Computed values

Within optB88-vdW on rev-vdW-DF2 geometries, an ordered monolayer of the silanetriol C12H28O3Si (O-H* + R-Si(OH)3 → O-Si(OH)2R* + H2O, R = dodecyl) on m-ZrO2(-111) (hydroxylated, 4.5 bridging OH per nm²) (2.25 molecules per nm², 1 per cell) (remark: not checked against measurements; the silanes aren't cross-linked; protons moved, so the layer isn't quite the equation's product; includes a rearrangement of the surface) is found to have a reaction energy per molecule relative to the uncoated surface and gas-phase molecules (negative = favorable) of -2.77 eV.
An ordered monolayer of the amine C18H39N (R-NH2 → RNH2*, R = octadecyl) on bare (111)-oriented gold surface (3.92 molecules per nm², 2 per cell) was studied in r2SCAN+rVV10 on rev-vdW-DF2 geometries (remark: not checked against measurements; without the herringbone reconstruction; not every molecule is bonded to the surface), where its reaction energy per molecule relative to the uncoated surface and gas-phase molecules (negative = favorable) equals -2.13 eV.
Within r2SCAN+rVV10 on rev-vdW-DF2 geometries, an ordered monolayer of the carboxylic acid C3H6O2 (R-COOH → RCOO* + H*, R = ethyl, H* on a surface anion) on bare rutile SnO2(110) (3.11 molecules per nm², 2 per cell) (remark: not checked against measurements; sensitive to the slab's thickness) is found to have a reaction energy per molecule relative to the uncoated surface and gas-phase molecules (negative = favorable) of -2.76 eV.
An ordered monolayer of the alcohol C8H18O (R-OH → RO* + ½ H2, R = octyl) on bare (110)-oriented tantalum surface (5.21 molecules per nm², 2 per cell) was studied in optB88-vdW on rev-vdW-DF2 geometries (remark: not checked against measurements), where its reaction energy per molecule relative to the uncoated surface and gas-phase molecules (negative = favorable) equals -2.97 eV.